r2SCAN+U run on FeO₆P₂Tl₂ [C2/m] finished: largest spin moment within a sphere = 3.50 μB